intermetallic Ag₄CuIn₃ (space group P3m1, No. 156), -0.8% (112̄0) biaxial strain by PET-OMat-S (machine-learned potential) => strain energy E_s 0.546 meV per atom, average in-plane normal stress (+ tensile, − compressive) -0.534 GPa
Cs₄Ca₂Cl₄IBr₃ (space group Amm2, No. 38), uniaxial strain ε = -1% along [010] by r2SCAN => strain energy E_s 0.451 meV per atom, uniaxial stress σ (positive in tension) -0.320 GPa